First-principles data

BiGaHf2Ti4O16 (P2) / r2SCAN+rVV10 / heat of formation -3.00 eV atom⁻¹
bismuth indium sulfide (Bi3InS6) (R3m, No. 160) / r2SCAN+rVV10 / heat of formation -0.50 eV atom⁻¹
CsLiGa2Te2Se2 (C2/m, No. 12) / r2SCAN+rVV10 / heat of formation -0.90 eV atom⁻¹
molybdenum rhenium silicide (Mo3ReSi8) (Pm, No. 6) / r2SCAN / heat of formation -0.42 eV atom⁻¹
tantalum selenide (Ta3Se2) (I4/mmm, No. 139) / r2SCAN / heat of formation -0.58 eV atom⁻¹
Ra3SnSi3Se (C2/m) / r2SCAN+rVV10 / heat of formation -0.89 eV atom⁻¹
thallium lead titanium oxide (Tl2PbTiO4) (Pmn21, No. 31) / HSE06 / heat of formation -1.64 eV atom⁻¹
Ba32OTe31 (R3m, No. 160) / r2SCAN+rVV10 / heat of formation -2.11 eV atom⁻¹
intermetallic ZrGa2 (Cmmm, No. 65) / r2SCAN / heat of formation -0.62 eV atom⁻¹
Ca3Al2Hf2SiO12 (I4122, No. 98) / r2SCAN / heat of formation -3.51 eV atom⁻¹
Mo3As5Te2 (I4/mmm, No. 139) / r2SCAN+rVV10 / heat of formation -0.24 eV atom⁻¹
intermetallic MnFe3Al4 (I4/mmm, No. 139) / r2SCAN / heat of formation -0.21 eV atom⁻¹